Computed values

the aqueous cleavage of the Si-O bond of Si(OH)F2-OSiH3 (a cluster model of SiO2) by water, 1 further explicit water, in pure water, associative path by r²SCAN-D4/SMD//B3LYP-D4 (remark: this method missed its lab check) → Gibbs free energy of the reactant complex relative to the separated reactants at 25 °C 3.6 kJ/mol, Gibbs free energy of the first transition state (Si-O bond formation) relative to the separated reactants at 25 °C 25.5 kJ/mol, free energy of intermediate 1 (adduct) at 25 °C with respect to the separated reactants 22.9 kJ/mol, TS2 free energy referenced to the free reactants (H-transfer step, T = 25 °C) 57.5 kJ/mol, relative free energy at 25 °C of the adduct formed as the second intermediate, with the sum of the isolated reactants set to zero 47.2 kJ/mol, Gibbs free energy change for forming the third intermediate (adduct) from the isolated reactants at 25 °C 38.4 kJ/mol
H₃PO₄-assisted hydrolysis of the Si-O bond of Si(OH)₂F-OH in aqueous solution, 3 additional explicit H₂O, etchant at 1 mol L⁻¹, associative reaction path by PBE0-D3(BJ)/SMD//B3LYP-D4 (remark: this method missed its lab check) → Gibbs free energy of the reactant complex relative to the separated reactants at 25 °C 7.5 kJ/mol, Gibbs free energy of the first transition state (Si-O bond formation) relative to the separated reactants at 25 °C 35.5 kJ/mol, free energy of intermediate 1 (adduct) at 25 °C with respect to the separated reactants 31.5 kJ/mol, relative free energy at 25 °C of the adduct formed as the second intermediate, with the sum of the isolated reactants set to zero 44.2 kJ/mol, Gibbs free energy of TS3 (H transfer) relative to the separated reactants at 25 °C 48.3 kJ/mol, Gibbs free energy change for forming the third intermediate (adduct) from the isolated reactants at 25 °C 31.4 kJ/mol
aqueous reaction WO₂(OH)-NHWO₂OH + F⁻ (W–N cleavage, cluster model of an oxidized W nitride surface), 3 extra explicit H2O, [etchant] = 1 M, incoming ligand coordinates to the metal first by ωB97M-V/C-PCM//B3LYP-D4 (remark: this method missed its lab check; includes the metal's uptake of water; the metal may hold too few waters; forms with a further bridge, which can be much lower, were left out) → Gibbs free energy of the reactant complex relative to the separated reactants at 25 °C -93.1 kJ/mol, Gibbs energy of activation for TS1 measured from the separated reactants (W-F formation and H transfer, 25 °C) -67.9 kJ/mol, intermediate free energy referenced to the free reactants (bond not yet broken, entering group other than water bonded to the metal, 25 °C) -141.0 kJ/mol, ΔG of TS2 vs. separated reactants (W–N cleavage, 25 °C) -88.3 kJ/mol, Gibbs free energy of the product complex relative to the separated reactants at 25 °C -159.5 kJ/mol
aqueous acid attack by H₃O⁺ on cluster-modeled SiO₂ (SiF₃-OSi(OH)₃) with hydrolytic Si-O bond rupture, without additional explicit water molecules, etchant 1 mol L⁻¹, associative route by r²SCAN-D4/SMD//B3LYP-D4 (remark: this method missed its lab check; with so few waters the separated reactants lie too high, so the etchant seems too reactive) → Gibbs free energy of the reactant complex relative to the separated reactants at 25 °C 2.0 kJ/mol, Gibbs energy of activation for TS1 measured from the separated reactants (Si-O formation and H transfer, 25 °C) 108.7 kJ/mol, relative Gibbs energy of the intermediate adduct (25 °C, separated reactants taken as zero) 68.0 kJ/mol, G(TS2) − G(separated reactants) for Si–O bond breaking with H transfer at 25 °C 69.6 kJ/mol, Gibbs free energy of the product complex relative to the separated reactants at 25 °C 49.4 kJ/mol
aqueous cleavage of the Si-Cl bond of Si(OSiH3)(OH)2-Cl (a cluster model of SiO2 with leftover Cl) by HF, 3 additional explicit H₂O, etchant at 1 mol L⁻¹, associative reaction path by PBE0-D3(BJ)/SMD//B3LYP-D4 (remark: this method missed its lab check) → Gibbs free energy of the reactant complex relative to the separated reactants at 25 °C 12.7 kJ/mol
the aqueous cleavage of the Ge-Ge bond of GeH2(OH)-GeH3 (a cluster model of germanium) by HF with H3O⁺, 3 further explicit waters, etchant at 1 mol/L, its parts already together, direct path with no adduct by ωB97M-V/C-PCM//B3LYP-D4 (remark: this method missed its lab check) → Gibbs free energy of the reactant complex relative to the separated reactants at 25 °C 24.4 kJ/mol, Gibbs free energy of the transition state (Ge–F formation, Ge–Ge cleavage and 3 H transfers) relative to the separated reactants at 25 °C 177.8 kJ/mol, Gibbs free energy of the product complex relative to the separated reactants at 25 °C 1.8 kJ/mol
the aqueous oxidation of the Ge-H bond of GeH(SiH3)2-H (a cluster model of SiGe) by H2O2 with HF, 3 further explicit waters, etchant at 1 mol/L, its parts already together, one-step oxidation by LC-ωPBE-D3(BJ)/SMD//B3LYP-D4 (remark: this method missed its lab check) → Gibbs free energy of the reactant complex relative to the separated reactants at 25 °C 24.8 kJ/mol, Gibbs free energy of activation from the separated reactants, Ge–O and H–O forming, Ge–H and O–O breaking, H transferred, T = 25 °C 167.3 kJ/mol, Gibbs free energy of the product complex relative to the separated reactants at 25 °C -339.8 kJ/mol
rupture of the Si–N linkage upon HF₂⁻ attack on Si(OH)₃–NH₂ (a molecular model of silicon nitride) in aqueous media, without additional explicit water molecules, etchant 1 mol L⁻¹, associative route by r²SCAN-D4/SMD//B3LYP-D4 (remark: this method missed its lab check; with so few waters the separated reactants lie too high, so the etchant seems too reactive) → Gibbs free energy of the reactant complex relative to the separated reactants at 25 °C -9.8 kJ/mol, Gibbs free energy of the first transition state (Si-F bond formation) relative to the separated reactants at 25 °C 34.2 kJ/mol, free energy of intermediate 1 (adduct) at 25 °C with respect to the separated reactants 8.8 kJ/mol, TS2 free energy referenced to the free reactants (H-transfer step, T = 25 °C) 47.5 kJ/mol, relative free energy at 25 °C of the adduct formed as the second intermediate, with the sum of the isolated reactants set to zero -21.3 kJ/mol, Gibbs free energy of TS3 (Si-N bond cleavage) relative to the separated reactants at 25 °C -11.3 kJ/mol
nucleophilic cleavage of the Si–O bond of SiF₃–OHf(OH)₃, a molecular model of hafnium silicate, by the F⁻ ion in water, 3 additional explicit H₂O, etchant at 1 mol L⁻¹, associative reaction path by PBE0-D3(BJ)/SMD//B3LYP-D4 (remark: this method missed its lab check; includes the metal's uptake of water; the metal may hold too few waters; forms with a further bridge, which can be much lower, were left out) → Gibbs free energy of the reactant complex relative to the separated reactants at 25 °C -29.8 kJ/mol, Gibbs free energy of the first transition state (Si-F bond formation) relative to the separated reactants at 25 °C -17.1 kJ/mol, free energy of intermediate 1 (adduct) at 25 °C with respect to the separated reactants -38.7 kJ/mol, relative Gibbs energy of TS2 (2 H transfers, 25 °C, separated reactants = 0) -3.9 kJ/mol, relative free energy at 25 °C of the adduct formed as the second intermediate, with the sum of the isolated reactants set to zero -18.9 kJ/mol, relative Gibbs energy of TS3 at 25 °C (Si-O bond formation and H transfer, separated reactants = 0) 1.7 kJ/mol
cleavage of the Si–O bond by H₃PO₄ in water for the Si(OH)₃-OSi(OH)₃ cluster model of SiO₂, 6 additional explicit H₂O, etchant at 1 mol L⁻¹, associative reaction path by PBE0-D3(BJ)/SMD//B3LYP-D4 (remark: this method missed its lab check) → Gibbs free energy of the reactant complex relative to the separated reactants at 25 °C -6.1 kJ/mol, Gibbs free energy of the first transition state (Si-O bond formation) relative to the separated reactants at 25 °C 59.9 kJ/mol, relative Gibbs energy of the intermediate adduct (25 °C, separated reactants taken as zero) 49.9 kJ/mol, G(TS2) − G(separated reactants) for Si–O bond breaking with H transfer at 25 °C 59.6 kJ/mol, Gibbs free energy of the product complex relative to the separated reactants at 25 °C 5.7 kJ/mol
reaction Ge(GeH₃)(OH)₂-GeH₃ + HF₂⁻ (Ge-Ge cleavage, aqueous, Ge cluster model), microsolvated with 1 extra H2O, 1 mol·L⁻¹ etchant, associative (via adduct) by ωB97M-V/C-PCM//B3LYP-D4 (remark: this method missed its lab check; with so few waters the separated reactants lie too high, so the etchant seems too reactive) → Gibbs free energy of the reactant complex relative to the separated reactants at 25 °C 13.2 kJ/mol, Gibbs free energy of the first transition state (Ge-F bond formation) relative to the separated reactants at 25 °C 56.0 kJ/mol, free energy of intermediate 1 (adduct) at 25 °C with respect to the separated reactants 29.8 kJ/mol, G_rel of the second TS (Ge–Ge bond rupture, 25 °C, zero at the isolated reactants) 99.9 kJ/mol, G(INT2) − G(separated reactants) at 25 °C (bond broken, new group on the center) 100.7 kJ/mol, ΔG‡ of TS3 (step with 2 H transfers) with respect to the separated reactants at 25 °C 110.7 kJ/mol
the aqueous cleavage of the Si-N bond of Si(NHSiH3)(NH2)2-NH2 (a cluster model of silicon nitride) by HF with H3PO4, 3 further explicit waters, etchant at 1 mol/L, its parts already together, associative path by r²SCAN-D4/SMD//B3LYP-D4 (remark: this method missed its lab check) → Gibbs free energy of the reactant complex relative to the separated reactants at 25 °C -27.7 kJ/mol, Gibbs free energy of the first transition state (Si-O bond formation) relative to the separated reactants at 25 °C -6.5 kJ/mol, free energy of intermediate 1 (adduct) at 25 °C with respect to the separated reactants -83.6 kJ/mol, G(TS2) − G(separated reactants) for the Si–F bond-forming and H-transfer step at 25 °C -13.9 kJ/mol, relative free energy at 25 °C of the adduct formed as the second intermediate, with the sum of the isolated reactants set to zero -93.0 kJ/mol, Gibbs free energy change for forming the third intermediate (adduct) from the isolated reactants at 25 °C -112.4 kJ/mol
aqueous acid attack by H₃O⁺ on cluster-modeled TiO₂ (Ti(OH)₂F-OTi(OH)₃) with hydrolytic Ti-O bond rupture, explicit solvation by 3 extra waters, 1 molar etchant, hydrolytic mechanism by PBE0-D3(BJ)/SMD//B3LYP-D4 (remark: this method missed its lab check; includes the metal's uptake of water; the metal may hold too few waters; forms with a further bridge, which can be much lower, were left out) → Gibbs free energy of the reactant complex relative to the separated reactants at 25 °C -6.3 kJ/mol, activation free energy ΔG‡ for breaking the Ti-O bond at 25 °C (referenced to infinitely separated reactants) 39.7 kJ/mol, Gibbs free energy of the product complex relative to the separated reactants at 25 °C 24.3 kJ/mol
aqueous cleavage of the Ge-Ge bond of GeH2-Ge on an edge of a ten-atom cage cut from germanium and capped with H, as on a (100) face (a cluster model of germanium) by water, in neat water with 3 additional explicit waters, direct route without adduct formation by LC-ωPBE-D3(BJ)/SMD//B3LYP-D4 (remark: this method missed its lab check) → Gibbs free energy of the reactant complex relative to the separated reactants at 25 °C 14.3 kJ/mol, first-intermediate Gibbs energy relative to separated reactants, with the bond cleaved and a new group on the center at 25 °C 171.8 kJ/mol, G(INT2) − G(separated reactants) at 25 °C (bond broken, new group on the center) 163.5 kJ/mol, Gibbs free energy of TS3 (H transfer) relative to the separated reactants at 25 °C 159.4 kJ/mol, Gibbs free energy of the product complex relative to the separated reactants at 25 °C 53.7 kJ/mol
H₃O⁺-assisted scission of the Hf–O bond of Hf(OH)₃–OY(OH)₂(H₂O), a cluster model of doped or mixed HfO₂, by HF in aqueous solution, 1 M pre-complexed etchant, +3 explicit H2O, new metal-ligand bond forms first by ωB97M-V/C-PCM//B3LYP-D4 (remark: this method missed its lab check; includes the metal's uptake of water; the metal may hold too few waters; forms with a further bridge, which can be much lower, were left out) → Gibbs free energy of the reactant complex relative to the separated reactants at 25 °C -251.3 kJ/mol, Gibbs free energy of the product complex relative to the separated reactants at 25 °C -277.0 kJ/mol
oxidation of the Si-H bond of SiH(NH₂)₂-H by the HO₂⁻ anion in aqueous solution, SiH(NH₂)₂-H modelling H-rich nitride or polysilazane, extra explicit H2O: 3, etchant: 1 mol/L, reaction type: multistep oxidation by PBE0-D3(BJ)/SMD//B3LYP-D4 (remark: this method missed its lab check) → Gibbs free energy of the reactant complex relative to the separated reactants at 25 °C 11.1 kJ/mol, Gibbs energy of activation for TS1 measured from the separated reactants (Si-O formation and H transfer, 25 °C) 35.8 kJ/mol, free energy of intermediate 1 (adduct) at 25 °C with respect to the separated reactants 16.8 kJ/mol, TS2 free energy referenced to the free reactants (H-transfer step, T = 25 °C) 21.6 kJ/mol, relative free energy at 25 °C of the adduct formed as the second intermediate, with the sum of the isolated reactants set to zero -6.6 kJ/mol, G(TS3) − G(separated reactants) at 25 °C for forming the Si–O bond with 2 H transfers 56.3 kJ/mol